Calculated properties

According to r²SCAN+rVV10, a gain peak (mostly the symmetric C-H stretch of CH3 bonded to Si) in the infrared difference spectrum (after less before, reacting groups only, field normal to the surface, 20 cm-1 line width) of the step SiH3CH3(g) → SiH2CH3* + H* (at an adatom and the nearest rest atom (bare Si and bare Si)) on clean Si(111) 2×2 adatom reconstruction (1.5 nm² per periodic cell) (remark: not checked against measurements; the product may have lower forms) has an increase in infrared intensity per cell (equivalent single line of the same height) of 1.3 km/mol.

According to r²SCAN+rVV10, a gain peak (mostly the O-H stretch of OH bonded to Hf; the lower in wavenumber of 2 such) in the infrared difference spectrum (after less before, reacting groups only, field normal to the surface, 20 cm-1 line width) of the step O-Hf(NEtMe)(OH)2* + H2O → O-Hf(OH)3* + HNEtMe (earlier: Hf(NEtMe)4 binds at O-H and loses NEtMe as HNEtMe, then H2O replaces the grafted group's NEtMe with OH, releasing HNEtMe (twice)) on (101)-oriented alpha-cristobalite SiO₂ with 4.9 Q3 Si-OH surface sites per nm² (1.6 nm² per periodic cell) (remark: not checked against measurements; the product may have lower forms) has an increase in infrared intensity per cell (equivalent single line of the same height) of 17 km/mol.

At the r²SCAN+rVV10 level, a gain peak (mostly the umbrella of CH3 bonded to C) in the infrared difference spectrum (after less before, reacting groups only, field normal to the surface, 20 cm-1 line width) of the step Ru(dmbd)(CO)3 → Ru(dmbd)(CO)2* + CO (dmbd = 2,3-dimethylbutadiene) on OH-terminated α-Al₂O₃(0001) with 15.3 bridging OH nm⁻² (1.4 nm² per periodic cell) (remark: not checked against measurements; the product may have lower forms) shows an increase in infrared intensity per cell (equivalent single line of the same height) of 4.6 km/mol.

At the r²SCAN+rVV10 level, a gain peak (mostly the umbrella of CH3 bonded to C) in the infrared difference spectrum (after less before, reacting groups only, field normal to the surface, 20 cm-1 line width) of the step Pt(MeCp)Me3 → Pt(MeCp)Me2* + Me* on bare iridium (111) substrate (1.0 nm² per periodic cell) (remark: not checked against measurements; other bonds also changed, which the equation doesn't show; the product may have lower forms) shows an increase in infrared intensity per cell (equivalent single line of the same height) of 2.7 km/mol.

At the r²SCAN+rVV10 level, a gain peak (mostly the antisymmetric deformation of CH3 bonded to Si) in the infrared difference spectrum (after less before, reacting groups only, field normal to the surface, 20 cm-1 line width) of the step SiH3CH3(g) → SiH2CH3* + H* (at the two atoms of one dimer (bare Si and bare Si)) on clean Si0.25Ge0.75(001)-2×1 (2.5 nm² cell) (remark: not checked against measurements; the product may have lower forms) shows an increase in infrared intensity per cell (equivalent single line of the same height) of 4.3 km/mol.

According to r²SCAN+rVV10, a gain peak (mostly the umbrella of CH3 bonded to Si) in the infrared difference spectrum (after less before, reacting groups only, field normal to the surface, 20 cm-1 line width) of the step SiMe3(NMe2) → SiMe3* + NMe2* on bare molybdenum (110) substrate (1.1 nm² per periodic cell) (remark: not checked against measurements; the product may have lower forms) has an increase in infrared intensity per cell (equivalent single line of the same height) of 1.4 km/mol.

At the r²SCAN+rVV10 level, a gain peak (mostly the symmetric N-H stretch of weakly hydrogen-bonded NH2 bonded to Si) in the infrared difference spectrum (after less before, reacting groups only, field normal to the surface, 20 cm-1 line width) of the step N-H* + Ru(EtCp)(dmpd) → N-Ru(EtCp)* + Hdmpd (dmpd = 2,4-dimethylpentadienyl) on β-Si3N4(0001) with 6.0 NH2 and 6.0 NH per nm² (1.5 nm² cell) (remark: not checked against measurements; the product may have lower forms) shows an increase in infrared intensity per cell (equivalent single line of the same height) of 20 km/mol.

At the r²SCAN+rVV10 level, a gain peak (mostly the antisymmetric deformation of CH3 bonded to Si) in the infrared difference spectrum (after less before, reacting groups only, field normal to the surface, 20 cm-1 line width) of the step Si-H* + SiMe3(NMe2) → Si-SiMe3* + HNMe2 on hydrogen-terminated Si-face 4H-SiC(0001) surface (one H on each surface Si) (1.0 nm² per periodic cell) (remark: not checked against measurements; the product may have lower forms) shows an increase in infrared intensity per cell (equivalent single line of the same height) of 4.5 km/mol.